Calculated properties

Crystal, System, Method, Remark, Arrhenius activation energy of desorption of the gaseous product (250 °C) [eV], Log10 of the rate constant of desorption of the gaseous product in s⁻¹ (250 °C)
amorphous SiO₂ film surface with an areal OH density of 4.1/nm², "reaction O-H* + PCl3 → O-PCl2* + HCl, 1.45 nm² surface unit cell, gas-phase pressure of 10 Pa", transition-state theory on HSE06-D3(BJ)//r2SCAN+rVV10, not checked against measurements; one patch of a glass that a learned potential made; the slab has a lower form, 0.28, 12.5